Simulation summary

The (010) surface of LaSiN2H [Pca21] was studied in DFT-PBEsol, where its VBM depth below vacuum equals 5.77 eV.

the rhombohedral SiS2F12(0001) surface [R-3] was studied in r2SCAN+rVV10, where its VBM depth below vacuum equals 7.93 eV.

Within r2SCAN+U, the monoclinic tungstic oxide(100) surface [P21/c] is found to have a VBM depth below vacuum of 8.11 eV.

the monoclinic PtHfS4(001) surface [P2/m] was studied in r2SCAN+rVV10, where its VBM depth below vacuum equals 6.42 eV.

Within r2SCAN+rVV10, the orthorhombic SbAsTe3(001) surface [Pnma] is found to have a VBM depth below vacuum of 4.97 eV.

Within r2SCAN+rVV10, the orthorhombic RhPS(001) surface [Pbca] is found to have a VBM depth below vacuum of 5.65 eV.

the rhombohedral LuInO3(01-12) surface [R-3] was studied in DFT-r2SCAN, where its VBM depth below vacuum equals 5.44 eV.

the trirutile zinc tantalate(110) surface was studied in DFT-r2SCAN, where its VBM depth below vacuum equals 7.88 eV.